DFT results

formula & symmetry & functional & volume per atom [A^3/atom] \\
\hline
MgHg5SeTe5 & No. 156 & GGA-PBEsol & 33.2 \\